Calculated properties

DFT (PBEsol) gives the (001) surface of HfOS in P213 (8.4 Å film) a conduction band minimum below the vacuum level of 3.00 eV.

GFN1-xTB (tight binding) predicts that monoclinic ordered In₀.₄Ga₀.₄Al₀.₂P₀.₈As₀.₂ in Cm has a G_VRH of 31.74 GPa, an E_VRH of 82.57 GPa, a largest normal-mode wavenumber at the simulation cell's Brillouin-zone center of 418.1 cm-1, a νH of 0.301, an empirically predicted hardness HV of 4.793 GPa and a polycrystalline longitudinal elastic wave velocity vl of 5.144 km/s.

DFT-LDA predicts that the tetragonal MoTiN (110) surface in I4₁md (film thickness 4.4 Å) has an electronic density of states near the Fermi level (within about 0.2 eV) of 1.035 states/eV per atom.

DFT (PBE) predicts that a neutral W vacancy in orthorhombic ordered W₀.₅Mo₀.₅Si₂ in Cmmm (supercell size: 36 atoms, reference: pure elements) (remark: doubtful: it includes the strain energy of another functional's geometry) has a ΔEf of 3.20 eV.